Calculated properties

With WC, we obtain for Ag2Cu2SeTe (P4mm) a density of states within about 0.2 eV of the Fermi energy of 0.136 states/eV per atom.
With AM05+SOC, we obtain for Zr5C2N3 (R-3m) a density of states within about 0.2 eV of the Fermi energy of 0.253 states/eV per atom.